First-principles data

Compound  System  Theory  Remark  log10 of the rate constant in s⁻¹ for reaction from the adsorbed state at 25 °C  log10 of the rate constant in s⁻¹ for reaction from the adsorbed state at 250 °C  log10 of the rate constant in s⁻¹ for reaction from the adsorbed state at 600 °C
(0001) surface of β-Si3N4 terminated by NH2 (6.0 nm⁻²) and NH (6.0 nm⁻²)  etch step (*N)2(*NH)Si(OH) + HF(g) + H2O(g) → (*N)2SiF(OH)···*NH2 + H2O(g) (HF adding across the Si-N back bond (to *NH), with H2O as the proton's relay), 1.50 nm² slab model  transition-state theory on r2SCAN+rVV10  this method missed its lab check on barriers; the products lie above the transition state  -8.0  0.5  5.0